tetragonal Ni₆PdPt₂ in P4₂/mnm by PBEsol+SOC → magnetic moment 0.54 μB/atom